Calculated properties

compound  functional  remark  result
α-W (110)/cubic BAs (111)A stack, coincidence cell 4  r²SCAN+rVV10  this method failed a lab check: work of separation  interfacial work of separation 3.55 J/m²
P63/mmc Co(0001) on R-3c AlF3(0001), fit 2  r²SCAN+rVV10  this method failed a lab check: work of separation  interfacial work of separation 0.525 J/m²
P63/mmc BN(0001) on Fm-3m BaF2(111)  r²SCAN+rVV10  -  interfacial work of separation 0.321 J/m²; shortest interfacial contact distance 2.73 Å; interfacial dipole shift 0.0732 eV
hexagonal Ti (0001)/cubic GaSb (110) stack  r²SCAN+rVV10  this method failed a lab check: work of separation  interfacial work of separation 2.56 J/m²
P42/nmc HfO2(001) on R-3c Ga2O3(0001)  r²SCAN+rVV10  -  interfacial work of separation 1.30 J/m²; shortest interfacial contact distance 1.89 Å; interfacial dipole shift 0.122 eV
monoclinic Cu₂SiSe₃ (010)/SiC (110) (F4̄3m) stack  r²SCAN+rVV10  -  interfacial work of separation 1.78 J/m²; shortest interfacial contact distance 1.82 Å; interfacial dipole shift -0.132 eV
R-3m RbSmO2(0001) on Imma Zn2SnO4(101) [spinel (111)]  r²SCAN+rVV10  -  interfacial work of separation 1.24 J/m²; shortest interfacial contact distance 1.83 Å; interfacial dipole shift -2.61 eV
orthorhombic P₂O₅ (100)/cubic SrZrO₃ (110) stack  r²SCAN+rVV10  -  interfacial work of separation 1.38 J/m²; shortest interfacial contact distance 1.50 Å; interfacial dipole shift 1.53 eV
antifluorite K₂Te (111)/palmierite-type Ba₃V₂O₈ (0001) stack  r²SCAN+rVV10  -  interfacial work of separation 0.746 J/m²; shortest interfacial contact distance 2.81 Å; interfacial dipole shift 1.11 eV
cubic InSb (111)A/trigonal CaMg₂Bi₂ (0001) stack  r²SCAN+rVV10  -  interfacial work of separation 0.866 J/m²; shortest interfacial contact distance 2.86 Å
cubic CaS (100)/rhombohedral InSe (0001) stack  r²SCAN+rVV10  -  interfacial work of separation 0.268 J/m²; shortest interfacial contact distance 3.40 Å; interfacial dipole shift -0.182 eV
cubic TlBr (110)/rhombohedral KSmS₂ (101̄4) stack  r²SCAN+rVV10  -  interfacial work of separation 0.538 J/m²; shortest interfacial contact distance 2.94 Å; interfacial dipole shift 0.524 eV
Fm-3m KF(100) on Fm-3m MgSe(100), fit 2  r²SCAN+rVV10  -  interfacial work of separation 0.376 J/m²; shortest interfacial contact distance 1.95 Å; interfacial dipole shift -2.86 eV
cubic CaF₂ (111)/tetragonal AgAuF₄ (112) stack  r²SCAN+rVV10  -  interfacial work of separation 0.632 J/m²; shortest interfacial contact distance 2.29 Å; interfacial dipole shift -0.934 eV
orthorhombic Mo₂C (010)/cubic BAs (110) stack  r²SCAN+rVV10  this method failed a lab check: work of separation  interfacial work of separation 3.53 J/m²
Fd-3m Pd13Te3(110) on Pnma TiSi(110)  r²SCAN+rVV10  -  interfacial work of separation 3.49 J/m²; shortest interfacial contact distance 2.30 Å; contact potential across the interface 0.900 eV